the reaction 3 WOF4(g) + 3/2 CH3CH(CH3)OH(g) → W(s) + 2 WF6(g) + 9/2 CO(g) + 6 H2(g) | optB88-vdW//rev-vdW-DF2 (remark: this method missed its lab check, putting depositions too far uphill) | electronic reaction energy 9.72 eV | reaction free energy with each gas at 1 bar (200 °C) 3.38 eV | reaction free energy with each gas at 1 bar (300 °C) 2.35 eV | reaction free energy with each gas at 1 bar (400 °C) 1.31 eV
reaction of Ni(CO)4(g) with 2 O2(g) to give Ni(s) and 4 CO2(g) | r2SCAN+rVV10//rev-vdW-DF2 (remark: this method missed its lab check, putting depositions too far uphill) | electronic reaction energy -9.96 eV | reaction free energy with each gas at 1 bar (200 °C) -10.05 eV | reaction free energy with each gas at 1 bar (300 °C) -10.10 eV | reaction free energy with each gas at 1 bar (400 °C) -10.14 eV
the reaction TiCpCl3(g) + 7/2 SiH3CH3(g) → TiSi2(s) + 17/6 CH3CCH(g) + 3/2 SiCl2(g) + 22/3 H2(g) | optB88-vdW//rev-vdW-DF2 (remark: this method missed its lab check, putting depositions too far uphill) | electronic reaction energy 9.70 eV | reaction free energy with each gas at 1 bar (200 °C) 4.51 eV | reaction free energy with each gas at 1 bar (300 °C) 3.60 eV | reaction free energy with each gas at 1 bar (400 °C) 2.68 eV
the reaction Cu(hfac)2(g) + 7/3 Al(CH3)3(g) → CuAl2(s) + 1/3 Al(hfac)(CH3)2(g) + CF2CCHCCF(g) + 19/3 CH3F(g) + 10/3 CO(g) + 2/3 HF(g), hfac: hexafluoroacetylacetonate | optB88-vdW//rev-vdW-DF2 (remark: this method missed its lab check, putting depositions too far uphill) | electronic reaction energy 6.24 eV | reaction free energy with each gas at 1 bar (200 °C) 0.00 eV | reaction free energy with each gas at 1 bar (300 °C) -1.24 eV | reaction free energy with each gas at 1 bar (400 °C) -2.46 eV
reaction Zn(C2H5)2(g) + 1/3 [CuI]3(g) → Cu(s) + Zn(C2H5)I(g) + 1/2 C2H4(g) + 1/2 C2H6(g) | optB88-vdW//rev-vdW-DF2 (remark: this method missed its lab check, putting depositions too far uphill) | electronic reaction energy -1.00 eV | reaction free energy with each gas at 1 bar (200 °C) -1.40 eV | reaction free energy with each gas at 1 bar (300 °C) -1.48 eV | reaction free energy with each gas at 1 bar (400 °C) -1.55 eV
conversion of one PtF6(g) with 3 HCHO(g) to Pt(s), releasing 3 CO(g) and 6 HF(g) | r2SCAN+rVV10//rev-vdW-DF2 (remark: this method missed its lab check, putting depositions too far uphill) | electronic reaction energy -7.40 eV | reaction free energy with each gas at 1 bar (200 °C) -10.82 eV | reaction free energy with each gas at 1 bar (300 °C) -11.51 eV | reaction free energy with each gas at 1 bar (400 °C) -12.20 eV
reaction Rh(C2H4)2Cp(g) + 49/6 O3(g) → Rh(s) + 9 CO2(g) + 13/2 H2O(g) | rev-vdW-DF2 (remark: this method missed its lab check, putting depositions too far uphill) | electronic reaction energy -62.69 eV | reaction free energy with each gas at 1 bar (200 °C) -66.39 eV | reaction free energy with each gas at 1 bar (300 °C) -67.25 eV | reaction free energy with each gas at 1 bar (400 °C) -68.09 eV
reaction 2 Ni(iPr-dad)2(g) + 3 [Al(CH3)2Cl]2(g) → Ni2Al3(s) + 3/2 AlCl3(g) + 3/2 AlCl(g) + 12 CH3CCH(g) + 8 HCN(g) + 22 H2(g), iPr-dad: 1,4-diisopropyl-1,4-diazabutadiene | r2SCAN+rVV10//rev-vdW-DF2 (remark: this method missed its lab check, putting depositions too far uphill) | electronic reaction energy 52.91 eV | reaction free energy with each gas at 1 bar (200 °C) 19.50 eV | reaction free energy with each gas at 1 bar (300 °C) 13.77 eV | reaction free energy with each gas at 1 bar (400 °C) 8.03 eV
reaction Co(Me-amd)2(g) + 4 SiH3Cl(g) → CoSi2(s) + 2 CH3CHNCH3(g) + 2 SiCl2(g) + 2 HCN(g) + 7 H2(g), Me-amd: N,N'-dimethylacetamidinate | RPBE//rev-vdW-DF2 (remark: this method missed its lab check, putting depositions too far uphill) | electronic reaction energy 3.08 eV | reaction free energy with each gas at 1 bar (200 °C) -2.54 eV | reaction free energy with each gas at 1 bar (300 °C) -3.55 eV | reaction free energy with each gas at 1 bar (400 °C) -4.56 eV
the reaction Ir(CH2CHCHCH2)Cp(g) + 2/11 (CH3)3CNH2(g) → Ir(s) + CpH(g) + 25/22 CH2CHCHCH2(g) + 2/11 HCN(g) | optB88-vdW//rev-vdW-DF2 (remark: this method missed its lab check, putting depositions too far uphill) | electronic reaction energy 0.01 eV | reaction free energy with each gas at 1 bar (200 °C) -1.09 eV | reaction free energy with each gas at 1 bar (300 °C) -1.30 eV | reaction free energy with each gas at 1 bar (400 °C) -1.51 eV
the reaction Sc(Me-amd)3(g) + SiH2Cl2(g) → ScSi(s) + 3 CH3NC(CH3)NCH2(g) + 3/2 H2(g) + 2 HCl(g), Me-amd: N,N'-dimethylacetamidinate | RPBE//rev-vdW-DF2 (remark: this method missed its lab check, putting depositions too far uphill) | electronic reaction energy 7.23 eV | reaction free energy with each gas at 1 bar (200 °C) 3.66 eV | reaction free energy with each gas at 1 bar (300 °C) 3.03 eV | reaction free energy with each gas at 1 bar (400 °C) 2.40 eV
reaction 5 Ti(CH3CH(CH3)O)4(g) + 3 SiH3CH3(g) → Ti5Si3(s) + 20 CH3C(CH3)O(g) + 3/2 C2H4(g) + 16 H2(g) | rev-vdW-DF2 (remark: this method missed its lab check, putting depositions too far uphill) | electronic reaction energy 32.12 eV | reaction free energy with each gas at 1 bar (200 °C) 7.15 eV | reaction free energy with each gas at 1 bar (300 °C) 2.78 eV | reaction free energy with each gas at 1 bar (400 °C) -1.61 eV
the reaction Mo((CH3)3CN)2Cl2(g) + 2 Al(CH3)3(g) → Mo(s) + 2 Al(CH3)2Cl(g) + 2 CH3C(CH2)CH3(g) + 1/2 HCN(g) + 3/4 H2(g) + 3/4 N2(g) + 3/2 CH4(g) | r2SCAN+rVV10//rev-vdW-DF2 (remark: this method missed its lab check, putting depositions too far uphill) | electronic reaction energy 0.56 eV | reaction free energy with each gas at 1 bar (200 °C) -2.86 eV | reaction free energy with each gas at 1 bar (300 °C) -3.49 eV | reaction free energy with each gas at 1 bar (400 °C) -4.12 eV
the reaction 2 Ni(dmap)2(g) + SiH3CH3(g) → Ni2Si(s) + 2 Hdmap(g) + 2 CH3N(CH3)CH2C(CH3)O(g) + 3/2 H2(g) + CH3(g), Hdmap: 1-dimethylamino-2-propanol, dmap: 1-dimethylamino-2-propoxide | rev-vdW-DF2 (remark: this method missed its lab check, putting depositions too far uphill) | electronic reaction energy 0.62 eV | reaction free energy with each gas at 1 bar (200 °C) -2.92 eV | reaction free energy with each gas at 1 bar (300 °C) -3.59 eV | reaction free energy with each gas at 1 bar (400 °C) -4.26 eV
MoBr4(g) + (10/3) SiH3N(CH3)2(g) ⟶ MoSi2(s) + (4/3) SiHBr3(g) + (10/3) CH3NCH2(g) + 6 H2(g) | optB88-vdW//rev-vdW-DF2 (remark: this method missed its lab check, putting depositions too far uphill) | electronic reaction energy 1.55 eV | reaction free energy with each gas at 1 bar (200 °C) -2.68 eV | reaction free energy with each gas at 1 bar (300 °C) -3.41 eV | reaction free energy with each gas at 1 bar (400 °C) -4.14 eV
reaction Ru(cymene)(chd)(g) + 43/3 O3(g) → Ru(s) + 16 CO2(g) + 11 H2O(g), chd: 1,3-cyclohexadiene, cymene: p-cymene | optB88-vdW//rev-vdW-DF2 (remark: this method missed its lab check, putting depositions too far uphill) | electronic reaction energy -107.98 eV | reaction free energy with each gas at 1 bar (200 °C) -115.36 eV | reaction free energy with each gas at 1 bar (300 °C) -117.01 eV | reaction free energy with each gas at 1 bar (400 °C) -118.64 eV
reaction 2 MoCl4(g) + 8/3 (CH3)3CNH2(g) → Mo2N(s) + 8/3 CH3C(CH2)CH3(g) + 5/6 N2(g) + 8 HCl(g) | RPBE//rev-vdW-DF2 (remark: this method missed its lab check, putting depositions too far uphill) | electronic reaction energy 4.02 eV | reaction free energy with each gas at 1 bar (200 °C) -1.36 eV | reaction free energy with each gas at 1 bar (300 °C) -2.27 eV | reaction free energy with each gas at 1 bar (400 °C) -3.19 eV
the reaction CoCp(CO)2(g) + 1/2 CH3OH(g) → Co(s) + CpH(g) + 1/2 HCHO(g) + 2 CO(g) | RPBE//rev-vdW-DF2 (remark: this method missed its lab check, putting depositions too far uphill) | electronic reaction energy 2.02 eV | reaction free energy with each gas at 1 bar (200 °C) 0.44 eV | reaction free energy with each gas at 1 bar (300 °C) 0.15 eV | reaction free energy with each gas at 1 bar (400 °C) -0.14 eV
reaction 7 Al(CH3CH(CH2)CH3)3(g) + ZrF4(g) → ZrAl3(s) + 4 Al(CH3CH(CH2)CH3)2F(g) + 13/2 CH3CH(CH3)CH3(g) + 13/2 CH3C(CH2)CH3(g) | optB88-vdW//rev-vdW-DF2 (remark: this method missed its lab check, putting depositions too far uphill) | electronic reaction energy -0.57 eV | reaction free energy with each gas at 1 bar (200 °C) -7.51 eV | reaction free energy with each gas at 1 bar (300 °C) -8.89 eV | reaction free energy with each gas at 1 bar (400 °C) -10.24 eV
reaction Sc(Me-amd)Cp2(g) + 3 [AlCl3]2(g) + 8 H2(g) → Al3Sc(s) + Al(Me-amd)Cl2(g) + 2 AlCp(g) + 16 HCl(g), Me-amd: N,N'-dimethylacetamidinate | RPBE//rev-vdW-DF2 (remark: this method missed its lab check, putting depositions too far uphill) | electronic reaction energy 19.70 eV | reaction free energy with each gas at 1 bar (200 °C) 14.45 eV | reaction free energy with each gas at 1 bar (300 °C) 13.39 eV | reaction free energy with each gas at 1 bar (400 °C) 12.35 eV
the reaction HfF4(g) + 8 SiH2I2(g) → HfSi2(s) + 4 SiI4(g) + 2 SiF2(g) + 8 H2(g) | rev-vdW-DF2 (remark: this method missed its lab check, putting depositions too far uphill) | electronic reaction energy 2.10 eV | reaction free energy with each gas at 1 bar (200 °C) -0.24 eV | reaction free energy with each gas at 1 bar (300 °C) -0.67 eV | reaction free energy with each gas at 1 bar (400 °C) -1.10 eV
reaction Ni(s) + H2O2(g) → NiO(s) + H2O(g) | optB88-vdW//rev-vdW-DF2 (remark: not checked against measurements) | electronic reaction energy -2.71 eV | reaction free energy with each gas at 1 bar (200 °C) -2.64 eV | reaction free energy with each gas at 1 bar (300 °C) -2.62 eV | reaction free energy with each gas at 1 bar (400 °C) -2.61 eV
the reaction Ni(EtCp)2(g) + 1/3 Si3H8(g) → NiSi(s) + 2 cyclo[C(CHCH3)CHCHCHCH](g) + 7/3 H2(g) | optB88-vdW//rev-vdW-DF2 (remark: this method missed its lab check, putting depositions too far uphill) | electronic reaction energy 0.28 eV | reaction free energy with each gas at 1 bar (200 °C) -1.90 eV | reaction free energy with each gas at 1 bar (300 °C) -2.28 eV | reaction free energy with each gas at 1 bar (400 °C) -2.66 eV
reaction 2 AlH3(N(CH3)3)(g) + NiCp(NO)(g) → NiAl(s) + AlCp(g) + 2 N(CH3)3(g) + 1/2 H2(g) + NH3(g) + H2O(g) | RPBE//rev-vdW-DF2 (remark: this method missed its lab check, putting depositions too far uphill) | electronic reaction energy -4.06 eV | reaction free energy with each gas at 1 bar (200 °C) -5.36 eV | reaction free energy with each gas at 1 bar (300 °C) -5.70 eV | reaction free energy with each gas at 1 bar (400 °C) -6.03 eV